DFT results

hexagonal Ta$_{2}$V$_{3}$Ir (P6$_{3}$/mmc); r²SCAN; modulus of rigidity 104 GPa; modulus of elasticity in tension 272 GPa; Poisson coefficient 0.31; ρ 13 g/cm3; incompressibility K 244 GPa; universal anisotropy 0.04